{"compound": "amorphous InGaZnO4 (a-InGaZnO4)", "system": "Ga atom (bonded to 4 O; 3.12 Å from the defect) at interstitial H (charge -1; as H on metal; nearest metals In at 1.9 Å, Ga at 2.0 Å, Zn at 2.6 Å, Ga at 3.1 Å and Zn at 3.4 Å)", "method": "DFT (r2SCAN)", "remark": "such values missed their lab check; a learned potential made the glass; usually not the lowest form at this charge", "quadrupole interaction constant C_Q of the ⁷¹Ga nucleus [MHz]": 22.4, "EFG asymmetry parameter η": 0.09}